Calculated properties

compound	symmetry	method	remark	total magnetic moment per atom [Bohr magnetons per atom]
CuMnO2	C2/m	r2SCAN+D4	in its own antiferromagnetic order	0.00
Ni3Si	Pm-3m	PBE+D3	-	0.00
chalcopyrite AgFeSe2	I-42d	BLYP	in its own antiferromagnetic order	0.00
TaPbSe2	P-6m2, #187	BEEF-vdW	-	0.00
rutile CoF2	-	HSE06+D3	D3 may have made this false; in its own antiferromagnetic order	0.00
rock-salt EuTe	Fm-3m	DFT (LDA)	-	3.48
C40 VSi2	-	BLYP	-	0.00
Co3Lu	R-3m, #166	vdW-DF-cx	-	0.89